Calculated properties

Q: What does harmonic transition-state theory on optB88-vdW//rev-vdW-DF2 give for the reaction Ru(acac)3* + O* → Ru(CH3C(O)CHC(CH2)O)(acac)2* + OH* on Ru(0001) precovered with 5.0 O per nm² (1.59 nm² cell, acac: acetylacetonate) (remark: the same calculation in rev-vdW-DF2 missed its lab check on clean surfaces' barriers; may be too fast, as any rise to the separated fragments isn't counted)?
A: The log10 of the forward rate coefficient in s⁻¹ per surface site at 200 °C, for unit coverages of the reactants is 3.2, the log10 of the forward rate coefficient in s⁻¹ per surface site at 300 °C, for unit coverages of the reactants is 4.9 and the log10 of the forward rate coefficient in s⁻¹ per surface site at 400 °C, for unit coverages of the reactants is 6.0.

Task: estimate the harmonic transition-state theory on optB88-vdW//rev-vdW-DF2 result for the step Mo(CO)6* + O* → Mo(CO)5* + CO2* on Mo(110) with a preadsorbed O coverage of 4.6 nm⁻² (A = 1.75 nm²) (remark: the same calculation in rev-vdW-DF2 missed its lab check on clean surfaces' barriers; the barrier may be too high, as the path starts above the reactants' lowest state; may be too fast, as any rise to the separated fragments isn't counted).
Answer: log10 of the forward rate coefficient in s⁻¹ per surface site at 200 °C, for unit coverages of the reactants -7.9, log10 of the forward rate coefficient in s⁻¹ per surface site at 300 °C, for unit coverages of the reactants -4.3 and log10 of the forward rate coefficient in s⁻¹ per surface site at 400 °C, for unit coverages of the reactants -1.8